Simulation summary

compound	symmetry	case	theory	result
Cu3LaAs2	P-3m1	at the lattice parameters of LaCu3P2	r²SCAN	density of states within about 0.2 eV of the Fermi level 0.076 states/eV per atom
Sc2Pd2Sn	P4/mbm	-	GGA-PBEsol	density of states within about 0.2 eV of the Fermi level 0.601 states/eV per atom; shear modulus (Hill average) 37.54 GPa; Young's modulus (Hill average) 101.5 GPa; elastic constant C11 172.0 GPa; elastic constant C12 87.93 GPa; elastic constant C13 95.93 GPa